Computed values

Within PBEsol, ZnSiN2 (P3m1) is found to have a hole mass (harmonic mean over directions) of 0.616 m_e. Within LDA, Ge4SSe3 (Pm) (-1% biaxial strain in the (001) plane) is found to have a hole mass (harmonic mean over directions) of 0.544 m_e, an energy relative to the unstrained cell of 1.576 meV/atom and a mean in-plane stress, positive in tension of -1.224 GPa. Sn2Ge3SiN8 (Pm) (biaxially strained by +2% in the (001) plane) was studied in GLLB-SC (remark: doubtful), where its hole mass (harmonic mean over directions) equals 2.031 m_e. In2Al2P3As (Amm2) (same cell size and shape as Ga2Al2P3As) was studied in PBEsol, where its hole mass (harmonic mean over directions) equals 0.248 m_e. Within LDA, a sheet of SnZrTiS6 is found to have a hole mass (harmonic mean over directions) of 0.225 m_e. Within r2SCAN, PbSrHfTiO6 (F-43m) (remark: doubtful) is found to have a hole mass (harmonic mean over directions) of 1.457 m_e. Cd6ZnSTe6 (Cm) ((100) biaxial strain, ε_∥ = +1%, ε_⊥ = 0) was studied in PBE, where its hole mass (harmonic mean over directions) equals 0.157 m_e. Within r2SCAN+D3(BJ), Sc3AlN4 (Pm) (same cell size and shape as In3AlN4) (remark: doubtful) is found to have a hole mass (harmonic mean over directions) of 2.474 m_e. Ge2ZrTiO6 (I4mm) was studied in PBE, where its hole mass (harmonic mean over directions) equals 0.618 m_e. 10H-ZnS (P63mc) (+1.5% biaxial strain in the (10-10) plane) was studied in PBE, where its hole mass (harmonic mean over directions) equals 0.405 m_e, its energy relative to the unstrained cell equals 3.309 meV/atom and its mean in-plane stress, positive in tension equals 1.839 GPa. As measured, unstrained ZnS (phase not stated) has a hole mass of 0.59 m_e. Sn4S5Se3 (Cm) (ε_[010] = -1.5%, uniaxial) was studied in PBE+D3(BJ) (remark: doubtful), where its hole mass (harmonic mean over directions) equals 0.463 m_e. Within PBE, a 2D slab of BiSb3S6 is found to have a hole mass (harmonic mean over directions) of 1.529 m_e.